Computed values

S replacing Mo at the coincidence heterointerface of the tetragonal polymorph of MoSi2, (110) face, and the N-terminated (0001) face of WC-prototype TaN, one solute atom per 0.71 nm², with TaN strained 2.8% and 2.5% to fit a 4:9 surface-cell match at 0.1° rotation
functional: DFT-r2SCAN
remark: this method missed its lab check; an idealized interface, with no sites tried inside the TaN; the fracture surfaces are metastable; the host has moments that may be an artifact
free-surface minus interface segregation energy per solute atom (Rice-Wang, negative = embrittling), with the solute on the TaN fracture surface: -3.25 eV
areal change in work of separation caused by the solute (negative if embrittling), solute on the TaN fracture surface: -0.74 J/m²